Computed values

According to DFT (r2SCAN), MoScBaKO6 (space group P63mc) has a formation energy of -2.81 eV/atom.
At the DFT (r2SCAN) level, CsRh8Si8 (space group P4/m) shows a formation energy of -0.41 eV/atom.
At the DFT (r2SCAN) level, AlNb4C2 (space group P63/mmc) shows a formation energy of -0.60 eV/atom.
At the r2SCAN+U+rVV10 level, CrCuO4 (space group P21) shows a formation energy of -1.31 eV/atom.
At the r2SCAN+rVV10 level, VLi3O4 (space group P-43m) shows a formation energy of -2.55 eV/atom.
At the r2SCAN+rVV10 level, PtCs2Ge2 (space group C2/c) (no spin) shows a formation energy of -0.28 eV/atom.
According to DFT (r2SCAN), Hf2Nb3Sn2C4 (space group P-3m1) has a formation energy of -0.64 eV/atom.
According to r2SCAN+rVV10, PtSiS (space group P213) has a formation energy of -0.80 eV/atom.
According to r2SCANh, Hf2N2Po (space group Immm) has a formation energy of -1.55 eV/atom.
According to r2SCAN+U, Fe6La2CaBa3O16 (space group P4mm) has a formation energy of -2.55 eV/atom.
At the DFT (r2SCAN) level, CuPd10Sc12Ba2Sb12S2 (space group P-4m2) shows a formation energy of -1.20 eV/atom.
According to r2SCAN+rVV10, SnMgCa3Te5 (space group R3m) has a formation energy of -1.39 eV/atom.
At the DFT (r2SCAN) level, Zr4Y4N7 (space group P2/m) shows a formation energy of -1.82 eV/atom.
According to DFT (r2SCAN), Y3SrGe4 (space group Pmmn) has a formation energy of -0.89 eV/atom.
When Cu2O (Pn-3m) is measured, the formation enthalpy is -173.1 kJ/mol (298.15 K). At the hybrid DFT (HSE06) level, cuprite Cu2O shows a formation energy of -0.49 eV/atom.
At the DFT (r2SCAN) level, Ga3Mn2 (space group P4/m) shows a formation energy of -0.18 eV/atom.
At the DFT (r2SCAN) level, SnTiHf2O8 (space group P2) shows a formation energy of -3.17 eV/atom.
According to r2SCAN+rVV10, Sn7HfMg8Ag8K8O32 (space group P1) has a formation energy of -1.95 eV/atom.
According to DFT (r2SCAN), Ti3Pt7Au4 (space group Cmmm) has a formation energy of -0.65 eV/atom.
At the DFT (r2SCAN) level, VSrBa2O4N (space group P21/c) shows a formation energy of -2.69 eV/atom.
In experiments on V2Ca3O8 (R3c), the formation enthalpy is -3782.5 kJ/mol (298 K). At the r2SCAN+rVV10 level, V2Ca3O8 (space group R-3m) shows a formation energy of -3.12 eV/atom.
According to DFT (r2SCAN), Os3As2S4 (space group P21/c) has a formation energy of -0.40 eV/atom.
According to r2SCAN+rVV10, Sr4Hf3SiB8O24 (space group R-3) has a formation energy of -3.15 eV/atom.
According to r2SCAN+rVV10, Bi2Mg3O10H4 (space group Cm) has a formation energy of -1.63 eV/atom.